DFT results

| Crystal | Case | Functional | Result |
|---|---|---|---|
| monoclinic (P21/c) ZrO2 with La on 6.25% and Ti on 3.12% of cation sites and compensating vacancies on 1.56% of O sites | zero pressure, one Zr29La2TiO63 SQS | r2SCAN+rVV10 | average Bader charge per La atom 2.15 e; average Bader charge per Zr atom 2.68 e; average Bader charge per Ti atom 2.31 e; average Bader charge per O atom -1.34 e |
| HfO2 in the centrosymmetric orthorhombic Pbcn structure with lanthanum and aluminum substituting for 6.25% and 6.25% of the cations, respectively, and charge-balancing vacancies at 3.12% of the oxygen positions | zero pressure, one Hf28La2Al2O62 SQS | r2SCAN+rVV10 | average Bader charge per La atom 2.16 e; average Bader charge per Hf atom 2.73 e; average Bader charge per Al atom 2.59 e; average Bader charge per O atom -1.38 e |